We ran PBE on a sheet of Zr2S2SeTe (+6% biaxial strain in its plane) and found that its mean distance to the nearest neighbour is 2.693 Å, its height between the outermost atoms is 3.075 Å, its shortest distance from Zr to its first shell of neighbours is 2.596 Å and its longest distance from Zr to its first shell of neighbours is 2.983 Å.
When Lu₃Si₂F (P-4m2, #115) is calculated with r2SCAN (remark: doubtful: it includes the strain energy of another functional's geometry), the formation energy is -1.18 eV per atom.